{"formula": "Ti2NbSn", "sg": "P42/mmc", "xc": "r²SCAN", "N(E) within ~0.4 eV of E_F [states/eV per atom]": 1.317}
{"formula": "GeSiC3", "sg": "Cm", "case": "Sn-for-C substitution (site 6 of 6), 1 in every 18 substituted", "xc": "HSE06", "N(E) within ~0.4 eV of E_F [states/eV per atom]": 0.074}
{"formula": "SrSnS2F", "sg": "P4/nmm", "xc": "r²SCAN", "N(E) within ~0.4 eV of E_F [states/eV per atom]": 0.167}
{"formula": "Ti4As3", "sg": "I-43d", "case": "neutral Ti on the As site, supercell of 28 atoms", "xc": "PBEsol", "N(E) within ~0.4 eV of E_F [states/eV per atom]": 0.805}